Simulation summary

| crystal | space group | system | theory | result |
|---|---|---|---|---|
| Y8Si5C | I-4, No. 82 | +1.2% biaxial strain parallel to (001) | r2SCAN+SOC | DOS near E_F (about ±0.4 eV) 0.343 states/eV per atom; elastic strain energy 3.689 meV atom⁻¹; average in-plane stress (tensile positive) 2.037 GPa |
| Cu2SiTe2S | Cm, No. 8 | - | BEEF-vdW | DOS near E_F (about ±0.4 eV) 0.309 states/eV per atom; mixing energy relative to Cu2SiS3 and Cu2SiTe3 in the Imm2 structure 69.06 meV atom⁻¹ |
| MnY2Mg3 | P4/mmm, No. 123 | - | PBEsol+SOC | DOS near E_F (about ±0.4 eV) 0.979 states/eV per atom; highest spin moment of any atom 3.624 μB; maximum magnitude of the site-projected orbital moment 0.020 μB |
| Cd2ZnIr3Sr6 | Cm, No. 8 | - | DFT (PBEsol) | DOS near E_F (about ±0.4 eV) 0.605 states/eV per atom; Hill-averaged shear modulus G_H 8.09 GPa; E_Hill 21.83 GPa; frequency of the highest optical mode at Γ in the computed cell 218.6 1/cm; mixing energy relative to Sr2IrZn and Sr2IrCd in the R3m structure -1.379 meV atom⁻¹; polycrystalline Poisson's ratio ν (Hill average) 0.350 |
| SnGe7C4 | P3m1 | -0.5% uniaxial strain along [11-20] | HSE06 hybrid DFT | DOS near E_F (about ±0.4 eV) 0.114 states/eV per atom; elastic strain energy 0.230 meV atom⁻¹; uniaxial tensile stress (negative in compression) -0.951 GPa |
| WAlSe4 | Cmmm | - | SOGGA | DOS near E_F (about ±0.4 eV) 0.606 states/eV per atom; frequency of the highest optical mode at Γ in the computed cell 357.9 1/cm |
| A15 Mo3Si | Pm-3n | - | DFT (PBEsol) | DOS near E_F (about ±0.4 eV) 0.449 states/eV per atom |
| Ca2IrRhAg | Cm | - | HSE06 hybrid DFT | DOS near E_F (about ±0.4 eV) 0.428 states/eV per atom; frequency of the highest optical mode at Γ in the computed cell 245.5 1/cm |
| SnPtMg2Sr | Fmm2, No. 42 | - | HSE03 | DOS near E_F (about ±0.4 eV) 0.439 states/eV per atom |
| NbAgNi4 | F-43m | - | HSE06 hybrid DFT | DOS near E_F (about ±0.4 eV) 0.486 states/eV per atom; Hill-averaged shear modulus G_H 83.14 GPa; E_Hill 220.2 GPa; single-crystal elastic constant C11 305.9 GPa; single-crystal elastic constant C12 160.9 GPa; single-crystal elastic constant C44 91.11 GPa |
| Ga6CdZn2W3 | Fmmm, No. 69 | - | HSE06 hybrid DFT | DOS near E_F (about ±0.4 eV) 0.081 states/eV per atom |
| Ba4Sc4As3P | I4mm | - | MS-PBEl | DOS near E_F (about ±0.4 eV) 0.906 states/eV per atom |
| Ru6WNbSi4 | I4/mmm, No. 139 | uniaxial [001] strain of -0.5% | mBEEF | DOS near E_F (about ±0.4 eV) 0.434 states/eV per atom; elastic strain energy 0.333 meV atom⁻¹; uniaxial tensile stress (negative in compression) -1.766 GPa |
| In2AuTi | P4/mmm, No. 123 | - | r2SCAN meta-GGA | DOS near E_F (about ±0.4 eV) 0.526 states/eV per atom |
| A15 PtMo3 | - | - | HSE12s | DOS near E_F (about ±0.4 eV) 0.794 states/eV per atom |
| CuRh2Zr3 | P4/mmm, No. 123 | - | DFT (PBEsol) | DOS near E_F (about ±0.4 eV) 0.846 states/eV per atom; frequency of the highest optical mode at Γ in the computed cell 218.8 1/cm |
| Ga4Ni3CoGe4 | I-42m, No. 121 | uniaxial [110] strain of -3.6% | DFT-LDA | DOS near E_F (about ±0.4 eV) 0.486 states/eV per atom |
| Co2LuLaSi2 | Imma, No. 74 | uniaxial [100] strain of +1.2% | DFT (PBEsol) | DOS near E_F (about ±0.4 eV) 0.759 states/eV per atom; elastic strain energy 0.876 meV atom⁻¹; uniaxial tensile stress (negative in compression) 1.078 GPa |
| In3Se2 | C2/m, No. 12 | - | DFT (PBEsol) | DOS near E_F (about ±0.4 eV) 0.300 states/eV per atom |
| Ga3AlAg6La2 | P-6m2, No. 187 | - | r2SCAN+SOC | DOS near E_F (about ±0.4 eV) 0.525 states/eV per atom |
| Sr2WAlO6 | Fm-3m | - | DFT-LDA | DOS near E_F (about ±0.4 eV) 0.384 states/eV per atom; frequency of the highest optical mode at Γ in the computed cell 884.1 1/cm |
| Co2CaSi2 | I4/mmm, No. 139 | - | PBEsol+SOC | DOS near E_F (about ±0.4 eV) 0.521 states/eV per atom |
| Hf4TeSe3 | I4mm, No. 107 | - | rVV10 | DOS near E_F (about ±0.4 eV) 0.433 states/eV per atom; Hill-averaged shear modulus G_H 42.31 GPa; E_Hill 100.5 GPa; frequency of the highest optical mode at Γ in the computed cell 202.8 1/cm; mixing energy relative to HfTe and HfSe in the P4/nmm structure -0.800 meV atom⁻¹; polycrystalline Poisson's ratio ν (Hill average) 0.187 |
| Al3MgBa | F222, No. 22 | - | BEEF-vdW | DOS near E_F (about ±0.4 eV) 0.374 states/eV per atom |